DFT results

Within rev-vdW-DF2, an ordered monolayer of the thiol C12H23F3S (R-SH → RS* + ½ H2, R = 12,12,12-trifluorododecyl) on bare Ir(111) (4.49 molecules per nm², 2 per cell) (remark: this kind of calculation missed its lab check) is found to have an adlayer thickness from the outermost atom of the uncoated surface to that of the adsorbates, disregarding hydrogen of 14.9 Å.

An ordered monolayer of the carboxylic acid C7H6O2 (R-COOH → RCOO* + ½ H2, R = phenyl) on bare Nb(110) (5.21 molecules per nm², 2 per cell) was studied in rev-vdW-DF2 (remark: this kind of calculation missed its lab check; a carboxylate has bent over, and binds through its carbon too), where its adlayer thickness from the outermost atom of the uncoated surface to that of the adsorbates, disregarding hydrogen equals 6.1 Å.

Within rev-vdW-DF2, an ordered monolayer of the carboxylic acid C9H18O2 (R-COOH → RCOO* + ½ H2, R = octyl) on bare ZrN(100) (4.77 molecules per nm², 1 per cell) (remark: this kind of calculation missed its lab check) is found to have an adlayer thickness from the outermost atom of the uncoated surface to that of the adsorbates, disregarding hydrogen of 11.7 Å.

An ordered monolayer of the sulfonic acid C6H6O3S (R-SO3H → RSO3* + H*, R = phenyl, H* on a surface anion) on bare GaN(10-10) (4.06 molecules per nm², 2 per cell) was studied in rev-vdW-DF2 (remark: this kind of calculation missed its lab check), where its adlayer thickness from the outermost atom of the uncoated surface to that of the adsorbates, disregarding hydrogen equals 6.8 Å.

An ordered monolayer of the silanetriol C6H3F5O3Si (O-H* + R-Si(OH)3 → O-Si(OH)2R* + H2O, R = pentafluorophenyl) on α-quartz SiO₂(0001) surface with a geminal silanol density of 9.7 nm⁻² (3.25 molecules per square nanometre, with 2 in the computational cell) was studied in rev-vdW-DF2 (remark: this kind of calculation missed its lab check; the silanes aren't cross-linked; includes a rearrangement of the surface), where its adlayer thickness from the outermost atom of the uncoated surface to that of the adsorbates, disregarding hydrogen equals 6.7 Å.

Within rev-vdW-DF2, an ordered monolayer of the carboxylic acid C13H23F3O2 (R-COOH → RCOO* + ½ H2, R = 12,12,12-trifluorododecyl) on bare Rh(111) (4.6 molecules per nm², 2 per cell) (remark: this kind of calculation missed its lab check) is found to have an adlayer thickness from the outermost atom of the uncoated surface to that of the adsorbates, disregarding hydrogen of 17.0 Å.

Within rev-vdW-DF2, an ordered monolayer of the phosphonic acid C6H2F5O3P (R-PO(OH)2 → RPO3H* + H*, R = pentafluorophenyl, H* on a surface anion) on bare SnO₂(110) in the rutile structure (1.86 molecules per square nanometre, with 2 in the computational cell) (remark: this kind of calculation missed its lab check; sensitive to the slab's thickness; protons moved, so the layer isn't quite the equation's product) is found to have an adlayer thickness from the outermost atom of the uncoated surface to that of the adsorbates, disregarding hydrogen of 5.9 Å.

Within rev-vdW-DF2, an ordered monolayer of the phosphonic acid C8H19O3P (R-PO(OH)2 → RPO3H* + ½ H2, R = octyl) on bare CoSi2(111), ending in a Si-Co-Si trilayer (4.1 molecules per square nanometre, with 2 in the computational cell) (remark: this kind of calculation missed its lab check; a packing that reacted further is lower, so the layer may not last; a proton has passed between the heads, so the equation gives their average form; includes a rearrangement of the surface) is found to have an adlayer thickness from the outermost atom of the uncoated surface to that of the adsorbates, disregarding hydrogen of 10.2 Å.

Within rev-vdW-DF2, an ordered monolayer of the alkene C20H40 (Ge-H* + R-CH=CH2 → Ge-CH2CH2R*, R = octadecyl) on H-terminated Ge(111) (one H per surface Ge atom) (3.61 molecules per square nanometre, with 1 in the computational cell) (remark: this kind of calculation missed its lab check) is found to have an adlayer thickness from the outermost atom of the uncoated surface to that of the adsorbates, disregarding hydrogen of 17.0 Å.

An ordered monolayer of the carboxylic acid C13H23F3O2 (R-COOH → RCOO* + ½ H2, R = 12,12,12-trifluorododecyl) on clean Ni(111) single-crystal surface (3.21 molecules per square nanometre, with 1 in the computational cell) was studied in rev-vdW-DF2 (remark: this kind of calculation missed its lab check), where its adlayer thickness from the outermost atom of the uncoated surface to that of the adsorbates, disregarding hydrogen equals 12.8 Å.

Within rev-vdW-DF2, an ordered monolayer of the silanetriol C10H7F17O3Si (O-H* + R-Si(OH)3 → O-Si(OH)2R* + H2O, R = 1H,1H,2H,2H-perfluorodecyl) on hydroxylated monoclinic HfO₂ (001) with a bridging OH coverage of 7.6 per nm² (3.79 molecules per square nanometre, with 1 in the computational cell) (remark: this kind of calculation missed its lab check; the silanes aren't cross-linked) is found to have an adlayer thickness from the outermost atom of the uncoated surface to that of the adsorbates, disregarding hydrogen of 14.4 Å.

Within rev-vdW-DF2, an ordered monolayer of the carboxylic acid C13H26O2 (R-COOH → RCOO* + H*, R = dodecyl, H* on a surface anion) on bare AlN(10-10) (3.24 molecules per nm², 1 per cell) (remark: this kind of calculation missed its lab check) is found to have an adlayer thickness from the outermost atom of the uncoated surface to that of the adsorbates, disregarding hydrogen of 11.5 Å.

An ordered monolayer of the carboxylic acid C11H5F17O2 (R-COOH → RCOO* + H*, R = 1H,1H,2H,2H-perfluorodecyl, H* on a surface anion) on bare α-Al₂O₃(11̄02) slab (2.74 molecules per square nanometre, with 2 in the computational cell) was studied in rev-vdW-DF2 (remark: this kind of calculation missed its lab check), where its adlayer thickness from the outermost atom of the uncoated surface to that of the adsorbates, disregarding hydrogen equals 11.1 Å.

Within rev-vdW-DF2, an ordered monolayer of the alcohol C10H5F17O (R-OH → RO* + H*, R = 1H,1H,2H,2H-perfluorodecyl, H* on a surface anion) on bare (100)-oriented MgO surface (2.84 molecules per square nanometre, with 1 in the computational cell) (remark: this kind of calculation missed its lab check; protons moved, so the layer isn't quite the equation's product) is found to have an adlayer thickness from the outermost atom of the uncoated surface to that of the adsorbates, disregarding hydrogen of 12.4 Å.

An ordered monolayer of the thiol C7H8S (R-SH → RS* + ½ H2, R = benzyl) on bare TiN(100) (3.74 molecules per nm², 1 per cell) was studied in rev-vdW-DF2 (remark: this kind of calculation missed its lab check), where its adlayer thickness from the outermost atom of the uncoated surface to that of the adsorbates, disregarding hydrogen equals 6.2 Å.

An ordered monolayer of the phosphonic acid C10H6F17O3P (R-PO(OH)2 → RPO3H* + ½ H2, R = 1H,1H,2H,2H-perfluorodecyl) on clean Ti(0001) single-crystal surface (2.25 molecules per square nanometre, with 1 in the computational cell) was studied in rev-vdW-DF2 (remark: this kind of calculation missed its lab check; r2SCAN+rVV10's magnetism here may be an artefact; without spin, though the layer may be magnetic), where its adlayer thickness from the outermost atom of the uncoated surface to that of the adsorbates, disregarding hydrogen equals 10.8 Å.

An ordered monolayer of the alcohol C12H26O (R-OH → RO* + H*, R = dodecyl, H* on a surface anion) on adsorbate-free β-phase Ga₂O₃(010) (4.37 molecules per square nanometre, with 3 in the computational cell) was studied in rev-vdW-DF2 (remark: this kind of calculation missed its lab check), where its adlayer thickness from the outermost atom of the uncoated surface to that of the adsorbates, disregarding hydrogen equals 13.0 Å.

An ordered monolayer of the carboxylic acid C19H38O2 (R-COOH → RCOO* + H*, R = octadecyl, H* on a surface anion) on unpassivated (101̄0) face of wurtzite ZnO (3.98 molecules per square nanometre, with 2 in the computational cell) was studied in rev-vdW-DF2 (remark: this kind of calculation missed its lab check), where its adlayer thickness from the outermost atom of the uncoated surface to that of the adsorbates, disregarding hydrogen equals 18.8 Å.

Within rev-vdW-DF2, an ordered monolayer of the thiol C10H5F17S (R-SH → RS* + ½ H2, R = 1H,1H,2H,2H-perfluorodecyl) on bare Re(0001) (3.05 molecules per nm², 1 per cell) (remark: this kind of calculation missed its lab check) is found to have an adlayer thickness from the outermost atom of the uncoated surface to that of the adsorbates, disregarding hydrogen of 12.5 Å.

Within rev-vdW-DF2, an ordered monolayer of the carboxylic acid C12H22O2 (R-COOH → RCOO* + ½ H2, R = undec-10-enyl) on clean Au(111) single-crystal surface (5.49 molecules per square nanometre, with 2 in the computational cell) (remark: this kind of calculation missed its lab check; without the herringbone reconstruction) is found to have an adlayer thickness from the outermost atom of the uncoated surface to that of the adsorbates, disregarding hydrogen of 14.9 Å.

Within rev-vdW-DF2, an ordered monolayer of the phosphonic acid C6H2F5O3P (R-PO(OH)2 → RPO3H* + ½ H2, R = pentafluorophenyl) on bare Mo(110) (3.58 molecules per nm², 2 per cell) (remark: this kind of calculation missed its lab check) is found to have an adlayer thickness from the outermost atom of the uncoated surface to that of the adsorbates, disregarding hydrogen of 8.6 Å.

An ordered monolayer of the carboxylic acid C7H6O2 (R-COOH → RCOO* + ½ H2, R = phenyl) on clean Ag(111) single-crystal surface (3.47 molecules per square nanometre, with 1 in the computational cell) was studied in rev-vdW-DF2 (remark: this kind of calculation missed its lab check), where its adlayer thickness from the outermost atom of the uncoated surface to that of the adsorbates, disregarding hydrogen equals 6.6 Å.

Within rev-vdW-DF2, an ordered monolayer of the carboxylic acid C13H23F3O2 (R-COOH → RCOO* + H*, R = 12,12,12-trifluorododecyl, H* on a surface anion) on adsorbate-free anatase TiO₂(101) (3.45 molecules per square nanometre, with 2 in the computational cell) (remark: this kind of calculation missed its lab check) is found to have an adlayer thickness from the outermost atom of the uncoated surface to that of the adsorbates, disregarding hydrogen of 13.1 Å.

Within rev-vdW-DF2, an ordered monolayer of the carboxylic acid C7H6O2 (R-COOH → RCOO* + ½ H2, R = phenyl) on bare NiAl(110) (3.46 molecules per nm², 2 per cell) (remark: this kind of calculation missed its lab check) is found to have an adlayer thickness from the outermost atom of the uncoated surface to that of the adsorbates, disregarding hydrogen of 6.9 Å.

Within rev-vdW-DF2, an ordered monolayer of the alcohol C4H10O (R-OH → RO* + H*, R = butyl, H* on a surface anion) on bare (110)-oriented RuO₂ surface (3.4 molecules per square nanometre, with 2 in the computational cell) (remark: this kind of calculation missed its lab check; r2SCAN+rVV10's magnetism here may be an artefact; without spin, though the layer may be magnetic) is found to have an adlayer thickness from the outermost atom of the uncoated surface to that of the adsorbates, disregarding hydrogen of 3.7 Å.

Within rev-vdW-DF2, an ordered monolayer of the thiol C8H18S (R-SH → RS* + ½ H2, R = octyl) on clean θ-TaN(0001) (Ta-terminated) (5.38 molecules per square nanometre, with 2 in the computational cell) (remark: this kind of calculation missed its lab check) is found to have an adlayer thickness from the outermost atom of the uncoated surface to that of the adsorbates, disregarding hydrogen of 10.7 Å.

Within rev-vdW-DF2, an ordered monolayer of the carboxylic acid C7H5F9O2 (R-COOH → RCOO* + ½ H2, R = 1H,1H,2H,2H-perfluorohexyl) on clean Ta(110) single-crystal surface (3.26 molecules per square nanometre, with 1 in the computational cell) (remark: this kind of calculation missed its lab check; a carboxylate has bent over, and binds through its carbon too) is found to have an adlayer thickness from the outermost atom of the uncoated surface to that of the adsorbates, disregarding hydrogen of 9.0 Å.

An ordered monolayer of the alkene C8H8 (C-H* + R-CH=CH2 → C-CH2CH2R*, R = phenyl) on fully H-terminated diamond (111), i.e. one H atop each top-layer C (3.65 molecules per square nanometre, with 1 in the computational cell) was studied in rev-vdW-DF2 (remark: this kind of calculation missed its lab check), where its adlayer thickness from the outermost atom of the uncoated surface to that of the adsorbates, disregarding hydrogen equals 6.5 Å.

Within rev-vdW-DF2, an ordered monolayer of the carboxylic acid C19H38O2 (R-COOH → RCOO* + ½ H2, R = octadecyl) on adsorbate-free β-phase Mo₂N(001) (3.69 molecules per square nanometre, with 2 in the computational cell) (remark: this kind of calculation missed its lab check; r2SCAN+rVV10's magnetism here may be an artefact) is found to have an adlayer thickness from the outermost atom of the uncoated surface to that of the adsorbates, disregarding hydrogen of 18.0 Å.

An ordered monolayer of the thiol C6H5F9S (R-SH → RS* + ½ H2, R = 1H,1H,2H,2H-perfluorohexyl) on bare Co(0001) (3.81 molecules per nm², 2 per cell) was studied in rev-vdW-DF2 (remark: this kind of calculation missed its lab check), where its adlayer thickness from the outermost atom of the uncoated surface to that of the adsorbates, disregarding hydrogen equals 10.0 Å.

Within rev-vdW-DF2, an ordered monolayer of the carboxylic acid C7H5F9O2 (R-COOH → RCOO* + ½ H2, R = 1H,1H,2H,2H-perfluorohexyl) on clean Pt(111) single-crystal surface (2.5 molecules per square nanometre, with 1 in the computational cell) (remark: this kind of calculation missed its lab check) is found to have an adlayer thickness from the outermost atom of the uncoated surface to that of the adsorbates, disregarding hydrogen of 7.6 Å.